Computed values

| Formula | Symmetry | Case | Method | Mean density of states in a window of roughly ±0.4 eV centred on EF [states/eV per atom] |
|---|---|---|---|---|
| fcc ruthenium | - | - | LDA | 1.060 |
| Hf2CN | P-3m1 | neutral C-on-N antisite, 36-atom cell | r2SCAN | 0.270 |